With LAK, we obtain for TiCoIrAl (P4mm, no. 99) (remark: doubtful: it includes the strain energy of another functional's geometry) a formation energy of -0.8 eV per atom. Calculations on CaPbAl4Te8 (P422) with DFT (PBE) yield a formation energy of -0.6 eV per atom. Calculations on InAl<sub>5</sub>N<sub>6</sub> (P3m1, no. 156) with DFT (PBEsol) yield a formation energy of -1.2 eV per atom. With r2SCAN meta-GGA, we obtain for ordered Ta<sub>0.4</sub>Nb<sub>0.6</sub>C (C2/m, no. 12) a formation energy of -0.7 eV per atom. With r2SCAN meta-GGA, we obtain for Al4Ta3C6 (R-3m) a formation energy of -0.4 eV per atom. Calculations on ordered AlP<sub>0.5</sub>As<sub>0.5</sub> (Cc, no. 9) with DFT (PBE) (remark: doubtful: it includes the strain energy of another functional's geometry) yield a formation energy of -0.6 eV per atom. With DFT (PBEsol), we obtain for Ge<sub>2</sub>ScGa<sub>3</sub>S<sub>8</sub> (C222, no. 21) (remark: doubtful: it includes the strain energy of another functional's geometry) a formation energy of -0.7 eV per atom. With DFT (PBEsol), we obtain for Hg4SSeTe2 (Pm) (remark: doubtful: it includes the strain energy of another functional's geometry) a formation energy of -0.2 eV per atom. Calculations on Ta<sub>2</sub>NbN<sub>3</sub> (P-6, no. 174) with WC (remark: doubtful: it includes the strain energy of another functional's geometry) yield a formation energy of -1.3 eV per atom. Calculations on ordered SnS<sub>1.75</sub>Se<sub>0.25</sub> (Pm, no. 6) with PBE+D3(BJ) yield a formation energy of -0.5 eV per atom. With revPBE, we obtain for CoAg<sub>4</sub> (P-1, no. 2) (remark: doubtful: it includes the strain energy of another functional's geometry) a formation energy of 0.4 eV per atom. With DFT (PBE), we obtain for Al<sub>3</sub>B<sub>2</sub>P<sub>2</sub>As<sub>3</sub> (R3m, no. 160) a formation energy of -0.2 eV per atom. With SevenNet-0 (machine-learned potential), we obtain for Cs<sub>2</sub>CuAsCl<sub>6</sub> (Fm-3m, no. 225) a formation energy of -1.2 eV per atom. With MS2, we obtain for Sr<sub>2</sub>CuWO<sub>6</sub> (Fm-3m, no. 225) (remark: doubtful: it includes the strain energy of another functional's geometry) a formation energy of -2.3 eV per atom. Calculations on MnCo<sub>6</sub>Ni<sub>5</sub> (P3m1, no. 156) with DFT (PBE) yield a formation energy of 0.0 eV per atom. Calculations on In4Se3S (P-3m1) (P-3m1 order with 17% unlike pairs) with PET-OMAD-S+D3(BJ) (machine-learned potential) yield a formation energy of -0.5 eV per atom. Calculations on AlSi<sub>2</sub>O<sub>6</sub> (C222, no. 21) with revPBE (remark: doubtful: it includes the strain energy of another functional's geometry) yield a formation energy of -2.3 eV per atom. With PET-OMat-S+D3(BJ) (machine-learned potential), we obtain for InGaAlN3 (Cm) a formation energy of -0.7 eV per atom. With DFT (PBE), we obtain for InAgO (P4/mmm, no. 123) a formation energy of -0.2 eV per atom. With DFT (PBE), we obtain for InNiO<sub>3</sub> (P6<sub>3</sub>/mmc, no. 194) a formation energy of -1.1 eV per atom. Calculations on ScSb3Se3Te3 (R3m) with PBE+D3(BJ) yield a formation energy of -0.5 eV per atom. Calculations on NaSbSTe (Pmm2, no. 25) with DFT (PBE) yield a formation energy of -0.4 eV per atom. With optB88-vdW, we obtain for Hf<sub>3</sub>Nb<sub>3</sub>C<sub>2</sub>N<sub>4</sub> (C2/m, no. 12) (C2/m order with 50% unlike pairs) a formation energy of -1.5 eV per atom. Calculations on Ga2CS (P3m1) with DFT (PBE) yield a formation energy of 0.0 eV per atom. With PET-MAD-S 1.6 (machine-learned potential), we obtain for ordered Sn<sub>0.375</sub>Si<sub>0.125</sub>Ge<sub>0.5</sub> (P-43m, no. 215) a formation energy of 0.0 eV per atom. With PET-OMAD-S (machine-learned potential), we obtain for In<sub>3</sub>Ga<sub>3</sub>P<sub>4</sub>As<sub>2</sub> (Cm, no. 8) a formation energy of -0.3 eV per atom. Calculations on InB<sub>3</sub>N<sub>4</sub> (P-6m2, no. 187) with rev-vdW-DF2 yield a formation energy of 0.7 eV per atom. With PET-OMat-S (machine-learned potential), we obtain for NbMo<sub>3</sub>N<sub>4</sub> (P-6m2, no. 187) a formation energy of -0.6 eV per atom. Calculations on La<sub>4</sub>Cr<sub>2</sub>Os<sub>4</sub>O<sub>19</sub> (I222, no. 23) with PBE+U yield a formation energy of -2.5 eV per atom. Calculations on Ag<sub>2</sub>Pb (P6/mmm, no. 191) with DFT (PBE) yield a formation energy of 0.1 eV per atom. Calculations on LaLuSc<sub>2</sub>O<sub>6</sub> (P4/mmm, no. 123) with SevenNet-0 (machine-learned potential) yield a formation energy of -3.2 eV per atom. Calculations on ZrGeSi<sub>2</sub>O<sub>8</sub> (Cmm2, no. 35) with r2SCAN meta-GGA (remark: doubtful: it includes the strain energy of another functional's geometry) yield a formation energy of -2.7 eV per atom.